Calculated properties

Formula & Space group & System & Functional & Remark & Smallest-magnitude principal value of the ⁵⁵Mn hyperfine tensor [MHz] & Principal value of A(⁵⁵Mn) with the second-largest magnitude [MHz] & ⁵⁵Mn principal hyperfine coupling constant (largest in magnitude) [MHz] & Core contribution to the isotropic hyperfine coupling A_iso(⁵⁵Mn) [MHz] \\
\hline
wurtzite GaN & P6_3mc, #186 & In incorporated on the Ga sublattice next to Mn incorporated on the Ga sublattice (In_Ga–Mn_Ga), charge +2, spin 1, about C1 symmetry, nucleus: Mn with 4 N at 1.78 to 1.82 Å, part of the defect and with the most spin & DFT-HSE06 & transition-metal guests' couplings missed their lab check; the orbital term is left out, and may be large & -66.7 & -71.0 & -75.1 & -274 \\